DFT results

DD-r2SCAN predicts that a palladium substitutional on silicon (PdSi) in alpha-quartz SiO<sub>2</sub> (net magnetization 1 μB (q = -1), 0 μB (q = -2), metastable geometry for q = -2) (remark: a lower electronic state was found; a lower state was found; such values missed their lab check) has a spectral width of the emission at T = 0 K (e⁻ capture, initial q = -1) of 0.49 eV and an emission FWHM at 0 K for hole capture in charge state -2 of 0.55 eV.

rev-vdW-DF2//r2SCAN+rVV10 predicts that the reaction O-[C6H11]* + HfCl4 → O-HfCl3* + [C6H11]Cl at a full inhibitor layer of 3-hexyne (bound by hexyne + H* → C6H11*; 2.5 per nm²) on a-HfO<sub>2</sub> (6.7 OH/nm²) (slab cell with a surface area of 1.19 nm²) (remark: not checked against measurements; one patch of a glass that a learned potential made) has a ΔE<sub>rxn</sub> (separated reactants → adsorbed products) of -0.71 eV.